Computed values

[DFT (r2SCAN)] ZrFe4Al in F-43m, #216: σ_abs/V for a small spherical nanoparticle in water at λ = 400–700 nm = 14 μm²/μm³, σ_abs/V for a small spherical nanoparticle in water at λ = 700–1350 nm = 4.5 μm²/μm³
[DFT (r2SCAN)] Sr2Pt6SiB in R-3m: σ_abs/V for a small spherical nanoparticle in water at λ = 400–700 nm = 18 μm²/μm³, σ_abs/V for a small spherical nanoparticle in water at λ = 700–1350 nm = 4.3 μm²/μm³
[DFT (r2SCAN)] YbZr4S8 in R-3m, #166: σ_abs/V for a small spherical nanoparticle in water at λ = 400–700 nm = 7.4 μm²/μm³, σ_abs/V for a small spherical nanoparticle in water at λ = 700–1350 nm = 15 μm²/μm³
[DFT (r2SCAN)] SrMgAu2 in R-3m, #166: σ_abs/V for a small spherical nanoparticle in water at λ = 400–700 nm = 32 μm²/μm³, σ_abs/V for a small spherical nanoparticle in water at λ = 700–1350 nm = 5.9 μm²/μm³
[DFT (r2SCAN)] In3O3N in Ima2, #46: σ_abs/V for a small spherical nanoparticle in water at λ = 400–700 nm = 4.0 μm²/μm³, σ_abs/V for a small spherical nanoparticle in water at λ = 700–1350 nm = 1.4 μm²/μm³
[DFT (r2SCAN)] Sc6In2ON in Fm-3m, #225: σ_abs/V for a small spherical nanoparticle in water at λ = 400–700 nm = 15 μm²/μm³, σ_abs/V for a small spherical nanoparticle in water at λ = 700–1350 nm = 3.4 μm²/μm³
[DFT (r2SCAN)] LaIr2GaSi in I4mm: σ_abs/V for a small spherical nanoparticle in water at λ = 400–700 nm = 15 μm²/μm³, σ_abs/V for a small spherical nanoparticle in water at λ = 700–1350 nm = 7.2 μm²/μm³
[r2SCAN+rVV10] MgAgSb in F-43m: σ_abs/V for a small spherical nanoparticle in water at λ = 400–700 nm = 5.4 μm²/μm³, σ_abs/V for a small spherical nanoparticle in water at λ = 700–1350 nm = 2.8 μm²/μm³
[DFT (r2SCAN)] NbVPd in P-1, #2: σ_abs/V for a small spherical nanoparticle in water at λ = 400–700 nm = 11 μm²/μm³, σ_abs/V for a small spherical nanoparticle in water at λ = 700–1350 nm = 3.5 μm²/μm³
[DFT (r2SCAN)] Ca4MgTa3N8 in R-3m, #166: σ_abs/V for a small spherical nanoparticle in water at λ = 400–700 nm = 5.3 μm²/μm³, σ_abs/V for a small spherical nanoparticle in water at λ = 700–1350 nm = 15 μm²/μm³
[DFT (r2SCAN)] Ca9In4H in I4/m, #87: σ_abs/V for a small spherical nanoparticle in water at λ = 400–700 nm = 31 μm²/μm³, σ_abs/V for a small spherical nanoparticle in water at λ = 700–1350 nm = 5.9 μm²/μm³
[DFT (r2SCAN)] ScNi2As2 in P4/nmm, #129: σ_abs/V for a small spherical nanoparticle in water at λ = 400–700 nm = 17 μm²/μm³, σ_abs/V for a small spherical nanoparticle in water at λ = 700–1350 nm = 4.4 μm²/μm³
[DFT (r2SCAN)] Th3Ge2 in P4/mbm, #127: σ_abs/V for a small spherical nanoparticle in water at λ = 400–700 nm = 15 μm²/μm³, σ_abs/V for a small spherical nanoparticle in water at λ = 700–1350 nm = 4.0 μm²/μm³
[DFT (r2SCAN)] Ti2CO in I41/amd: σ_abs/V for a small spherical nanoparticle in water at λ = 400–700 nm = 32 μm²/μm³, σ_abs/V for a small spherical nanoparticle in water at λ = 700–1350 nm = 5.3 μm²/μm³
[DFT (r2SCAN)] TiNbCAs in P6_3mc, #186: σ_abs/V for a small spherical nanoparticle in water at λ = 400–700 nm = 13 μm²/μm³, σ_abs/V for a small spherical nanoparticle in water at λ = 700–1350 nm = 4.9 μm²/μm³
[DFT (r2SCAN)] Mg8PtIn5 in I-4m2, #119: σ_abs/V for a small spherical nanoparticle in water at λ = 400–700 nm = 9.2 μm²/μm³, σ_abs/V for a small spherical nanoparticle in water at λ = 700–1350 nm = 2.6 μm²/μm³
[DFT (r2SCAN)] Pt5GaBi in P4/mmm, #123: σ_abs/V for a small spherical nanoparticle in water at λ = 400–700 nm = 12 μm²/μm³, σ_abs/V for a small spherical nanoparticle in water at λ = 700–1350 nm = 2.8 μm²/μm³
[DFT (r2SCAN)] MnZr2N3 in Immm, #71: σ_abs/V for a small spherical nanoparticle in water at λ = 400–700 nm = 12 μm²/μm³, σ_abs/V for a small spherical nanoparticle in water at λ = 700–1350 nm = 7.3 μm²/μm³
[DFT (r2SCAN)] Ta2W2Ru in I4/mmm, #139: σ_abs/V for a small spherical nanoparticle in water at λ = 400–700 nm = 8.9 μm²/μm³, σ_abs/V for a small spherical nanoparticle in water at λ = 700–1350 nm = 4.0 μm²/μm³
[DFT (r2SCAN)] La2Cu4GaSi3 in P-4m2: σ_abs/V for a small spherical nanoparticle in water at λ = 400–700 nm = 16 μm²/μm³, σ_abs/V for a small spherical nanoparticle in water at λ = 700–1350 nm = 8.0 μm²/μm³
[DFT (r2SCAN)] Nb5AlSn2 in I4/mcm: σ_abs/V for a small spherical nanoparticle in water at λ = 400–700 nm = 13 μm²/μm³, σ_abs/V for a small spherical nanoparticle in water at λ = 700–1350 nm = 4.7 μm²/μm³
[DFT (r2SCAN)] MgIr7 in Fm-3m, #225: σ_abs/V for a small spherical nanoparticle in water at λ = 400–700 nm = 8.5 μm²/μm³, σ_abs/V for a small spherical nanoparticle in water at λ = 700–1350 nm = 2.0 μm²/μm³
[DFT (r2SCAN)] Ru2HfSb in P4/mmm, #123: σ_abs/V for a small spherical nanoparticle in water at λ = 400–700 nm = 7.6 μm²/μm³, σ_abs/V for a small spherical nanoparticle in water at λ = 700–1350 nm = 5.1 μm²/μm³
[DFT (r2SCAN)] Sr2MgAu3Sn4 in P-4m2, #115: σ_abs/V for a small spherical nanoparticle in water at λ = 400–700 nm = 17 μm²/μm³, σ_abs/V for a small spherical nanoparticle in water at λ = 700–1350 nm = 8.0 μm²/μm³